First-principles data

Calculations on In substituting for Sn in SnSi3CGe3 (Pmm2) (1 in 4) with PBEsol yield an average DOS within approximately ±0.4 eV of the Fermi level of 0.157 states/eV per atom.
With AM05, we obtain for fcc Pd (remark: doubtful: the average over energy may be far from the value at the Fermi level itself, and can even change the other way) an average DOS within approximately ±0.4 eV of the Fermi level of 1.584 states/eV per atom.
With LDA, we obtain for shandite-type Ni<sub>3</sub>Pb<sub>2</sub>Se<sub>2</sub> (remark: doubtful) an average DOS within approximately ±0.4 eV of the Fermi level of 0.512 states/eV per atom.
Calculations on Cr substituting for Mo (Cr<sub>Mo</sub>) in hexagonal MoNbSe<sub>4</sub> (P-6m2, No. 187) (1 in every 4 substituted) with rev-vdW-DF2 (remark: doubtful) yield an average DOS within approximately ±0.4 eV of the Fermi level of 0.412 states/eV per atom.
With WC, we obtain for Mg2PtAg (P4/mmm) an average DOS within approximately ±0.4 eV of the Fermi level of 0.312 states/eV per atom.
With PBE, we obtain for Cd substituting for Au (Cd<sub>Au</sub>) in hexagonal LiAuSn (P6<sub>3</sub>/mmc, No. 194) (25% Cd substitution) an average DOS within approximately ±0.4 eV of the Fermi level of 0.299 states/eV per atom.
Calculations on a neutral P-on-N antisite in GaAlNP (Pmm2) (under -0.5% of biaxial strain in the (001) plane ({001} on the underlying tetragonal axes), 32-atom cell) with PBE (remark: doubtful) yield an average DOS within approximately ±0.4 eV of the Fermi level of 0.032 states/eV per atom.
With PBE, we obtain for cubic LiBeIrCu (F-43m, No. 216) an average DOS within approximately ±0.4 eV of the Fermi level of 0.265 states/eV per atom.
With r²SCAN, we obtain for ilmenite TiFeO3 (R-3) an average DOS within approximately ±0.4 eV of the Fermi level of 0.249 states/eV per atom, a spin polarisation in the vicinity of the Fermi level of -98.80 % and a max. atomic spin moment m<sub>s</sub> of 3.713 μB. In the lab, TiFeO3 (R-3) shows an ordered moment of 4 μB (ilmenite, for Fe).
With r²SCAN, we obtain for LuCo3B2 (P6/mmm) an average DOS within approximately ±0.4 eV of the Fermi level of 0.522 states/eV per atom.
Calculations on Ru at a substitutional site (Ru<sub>Co</sub>) in cubic Co (Fm-3m, No. 225) (1 in every 27 substituted) with PBEsol yield an average DOS within approximately ±0.4 eV of the Fermi level of 1.244 states/eV per atom, a spin polarisation in the vicinity of the Fermi level of -48.11 % and a max. atomic spin moment m<sub>s</sub> of 1.685 μB.
With r²SCAN, we obtain for monoclinic NiCu<sub>2</sub>Au (P2/m, No. 10) an average DOS within approximately ±0.4 eV of the Fermi level of 0.601 states/eV per atom.
With PBE, we obtain for cubic Ta<sub>2</sub>Si (Fm-3m, No. 225) an average DOS within approximately ±0.4 eV of the Fermi level of 0.665 states/eV per atom.
With PBEsol, we obtain for Zr substituting for Ta (Zr<sub>Ta</sub>) (3-fold site) in hexagonal Ta<sub>2</sub>NbN<sub>3</sub> (P-6, No. 174) (1 in every 12 substituted) an average DOS within approximately ±0.4 eV of the Fermi level of 0.097 states/eV per atom.
With PBE, we obtain for TaNbAl6 (P4/mmm) an average DOS within approximately ±0.4 eV of the Fermi level of 0.168 states/eV per atom.
Calculations on Ga substituting for Si (Ga<sub>Si</sub>) in tetragonal Si<sub>2</sub>CGe (P-4m2, No. 115) (6.25% Ga substitution) with PBE yield an average DOS within approximately ±0.4 eV of the Fermi level of 0.164 states/eV per atom.